First-principles data

formula, symmetry, theory, result
Zr₂V₁₂Fe₅, #166, PBE, a-axis lattice constant 8.618 angstrom; c lattice constant 12.49 angstrom
ordered Hf₀.₅Zr₀.₅GeSe₄, #21, PBEsol, a-axis lattice constant 7.224 angstrom; unit-cell parameter b 12.49 angstrom; c lattice constant 7.221 angstrom; D_calc 5.335 g/cm^3; mean nearest-neighbour distance 2.551 angstrom; smallest first-neighbour distance of zirconium 2.626 angstrom